DFT results

| Formula | Symmetry | System | Method | Average distance between the defect Si atom and 3 neighboring O atoms [Å] | O-O bond distance at the defect site [Å] |
|---|---|---|---|---|---|
| cubic Y2O3 | Ia-3 | Si on Y's site next to interstitial O, charge +1, C1 symmetry | PBEsol at r2SCAN's lattice | 1.661 | 1.463 |